{"compound": "BaAl2ZrO6", "space_group": "P-3m1", "system": "on the lattice of PbAl2ZrO6", "method": "HSE06 hybrid DFT", "calculated smallest direct gap [eV]": 3.853}